{"formula": "Zr2Ni2Sn", "sg": "P4_2/mnm", "case": "(100) surface, 7.0 Å thick", "xc": "SOGGA", "work function Φ [eV]": 3.69}
{"formula": "SrCo2Ga5", "sg": "Immm", "case": "(100) surface, 9.9 Å thick", "xc": "MACE-MPA-0 (machine-learned potential)", "γ_surf [J m⁻²]": 1.00}
{"formula": "Mg2Co3CuO8", "sg": "R3m", "case": "neutral Cu-on-Mg antisite (6-fold site), 28-atom cell", "xc": "GGA-PBEsol", "total magnetic moment per cell [Bohr magnetons]": 1, "maximum atom-resolved spin moment [Bohr magnetons]": 0.444}
{"formula": "Cs2PoCl2Br4", "sg": "I4/mmm", "case": "S_Br, 1 of 16 replaced", "xc": "HSE", "lattice constant a [angstrom]": 7.862, "c [angstrom]": 11.30, "mean dopant–nearest-neighbour distance [angstrom]": 2.571, "relative change in mean atomic volume [%]": -0.028}
{"formula": "Gd6FeBi2", "sg": "P-62m", "xc": "r²SCAN", "electronic density of states near the Fermi level (within about 0.4 eV) [states/eV per atom]": 0.669, "spin polarization around the Fermi energy [%]": 8.19, "maximum atom-resolved spin moment [Bohr magnetons]": 7.540}
{"formula": "Zr4AuGa", "sg": "P4/mcc", "case": "neutral V_Zr, 24-atom simulation cell", "xc": "r2SCAN+D3(BJ)-ATM", "electronic density of states near the Fermi level (within about 0.4 eV) [states/eV per atom]": 1.034}
{"formula": "Sb4STe5", "case": "two-dimensional crystal", "xc": "GGA-PBEsol", "EA [eV]": 4.34}
{"formula": "VCr3Pt12", "sg": "Im-3m", "xc": "r²SCAN", "electronic density of states near the Fermi level (within about 0.4 eV) [states/eV per atom]": 0.981, "spin polarization around the Fermi energy [%]": 47.63, "VRH shear modulus G [GPa]": 105.6, "E_VRH [GPa]": 276.6, "frequency of the highest optical mode at Γ in the computed cell [cm^-1]": 217.3, "maximum atom-resolved spin moment [Bohr magnetons]": 3.280}